rev-vdW-DF2 predicts that the CH₃CH₂CH₂CH adsorbate on Ru(101̄1) (remark: this method missed its lab check; some starts fell apart, so it may be short-lived) has a ΔE_form (ref. CH₄(g) and H₂(g)) of 1.78 eV.
optB88-vdW//rev-vdW-DF2 gives the CH₂CH₂CH₂CHCHCH ring adsorbed on Mo(110) (remark: the same calculation in rev-vdW-DF2 missed its lab check) a ΔE_form (ref. CH₄(g) and H₂(g)) of 3.77 eV.